DFT results

GaAlNP (Pmc2<sub>1</sub>), (110) facet, film 12.1 angstroms in thickness / PBEsol / surface energy: 0.8 J/m²
Ru<sub>4</sub>RhAl<sub>5</sub> (P4/m) / r2SCAN / volume: 13 Å³ per atom
Mg<sub>5</sub>PdZn<sub>2</sub> (Fmmm), Au at the Pd position (AuPd), 1/8 substitution / HSE06 / density of states within about 0.4 eV of the Fermi level: 0.275 states/eV per atom
Fe<sub>4</sub>Pd<sub>4</sub>Ni (I4/mmm), (001) facet, film 7.2 angstroms in thickness / PBEsol / magnetic moment: 1.6 μB per atom
Nb<sub>3</sub>W<sub>5</sub> (Im-3m), neutral Nb vacancy (VNb), supercell size: 32 atoms / r2SCAN / mean outward shift of the defect site's first shell of neighbours: -0.055 Å / largest shift of a host atom: 0.056 Å
NbRhCoGa (I-4m2) / SevenNet-0 (machine-learned potential) (remark: doubtful: it relaxed to a cell whose proportions differ from the given one's by over 8%) / elastic constant C44: 33.51 GPa / Poisson's ratio (Hill average): 0.429
Ti<sub>3</sub>C (Immm), (010) facet, film 12.5 angstroms in thickness / HSE06 (remark: doubtful: it includes the strain energy of another functional's geometry) / surface energy: 1.9 J/m²
SnGe<sub>2</sub>SiSe<sub>8</sub> (P2), In at the Ge position (InGe) (site 2 of 2), 1/8 substitution / MACE-MPA-0 (machine-learned potential) / substitution energy: -0.1 eV
Pd<sub>2</sub>Bi (Cmc2<sub>1</sub>) / PBEsol / density of states within about 0.4 eV of the Fermi level: 0.358 states/eV per atom / shear modulus (Hill average): 30.55 GPa / Young's modulus (Hill average): 84.89 GPa / Poisson's ratio (Hill average): 0.389 / longitudinal speed of sound in a polycrystal: 3.652 km/s / transverse speed of sound in a polycrystal: 1.555 km/s
TlSe-type InGaSe<sub>2</sub>, (100) facet, film 4.1 angstroms in thickness / HSE06 (remark: doubtful: it includes the strain energy of another functional's geometry) / surface energy: 0.2 J/m²
Rb<sub>2</sub>TeCl<sub>4</sub>Br<sub>2</sub> (I4/mmm) / HSE06 / lattice constant a: 7.534 Å / lattice constant c: 10.69 Å / density: 3.284 g/cm³ / mean distance to the nearest neighbour: 2.848 Å / mean distance from Rb to its 12 nearest neighbours: 3.773 Å
CrAg8 (I4/mmm) / r2SCAN / formation energy: 0.1 eV per atom
MnRu2As (Fm-3m), (110) surface, 4.2 Å film / r2SCAN (remark: doubtful) / work function: 4.3 eV
Li<sub>2</sub>HCl (R-3m) / PET-OMat-S+D3(BJ) (machine-learned potential) / elastic constant C44: 24.33 GPa / Poisson's ratio (Hill average): 0.226 / longitudinal speed of sound in a polycrystal: 6.298 km/s / transverse speed of sound in a polycrystal: 3.749 km/s / elastic Debye temperature: 535.7 K
Si<sub>4</sub>C<sub>3</sub>Ge (Pm), neutral C-on-Si antisite (CSi) (next to 3 C and 1 Ge), supercell size: 32 atoms / optB88-vdW (remark: doubtful: a reported test of magnetic order or of stability may not show what is said of it) / density of states within about 0.4 eV of the Fermi level: 0.080 states/eV per atom
In5Ga3Te4Se4 (Cm), sheet, 1 layer / PET-MAD-S 1.6+D3(BJ) (machine-learned potential) / formation energy: -0.4 eV per atom
cadmium(II) oxide (P6<sub>3</sub>/mmc), (0001) facet, film 11.8 angstroms in thickness / r²SCAN+rVV10 / calculated band gap: 0.5 eV; vs expt.: bulk CdO (phase not stated): band gap = 0.84 eV (100 K, indirect, thermoreflectance)
La<sub>2</sub>Rh<sub>5</sub>B<sub>4</sub> (Fmmm), Co at the Rh position (CoRh) (site 1 of 3), 1/15 substitution / MACE-MPA-0 (machine-learned potential) / substitution energy: 1.0 eV
FeNi5 (P4/mmm), (101) surface, 11.9 Å film / r2SCAN / magnetic moment: 1.1 μB per atom
In<sub>2</sub>Ga<sub>2</sub>SnO<sub>8</sub> (P-1), Pb at the In position (PbIn), 1/4 substitution / r²SCAN-L (remark: doubtful) / calculated widest gap near the Fermi level: 0.897 eV
Sc<sub>7</sub>P<sub>3</sub> (P6<sub>3</sub>mc) / r²SCAN+rVV10 / density of states within about 0.4 eV of the Fermi level: 0.847 states/eV per atom
La<sub>5</sub>Ga<sub>2</sub> (Ibam), (100) facet, film 7.9 angstroms in thickness / r2SCAN / calculated band gap: 0.0 eV
ReMoVSe<sub>5</sub>Te (Cm) / r²SCAN+D3(BJ) / hole mass (harmonic mean over directions): 1.710 m_e / energy of mixing from Mo2VSe5Te and Re2VSe5Te in the Cm structure: -37.24 meV/atom
Cu<sub>2</sub>InAlO<sub>4</sub> (Pmma), Pb at the Cu position (PbCu) (site 1 of 2), 1/8 substitution / mBEEF (remark: doubtful: it includes the strain energy of another functional's geometry) / substitution energy: 1.3 eV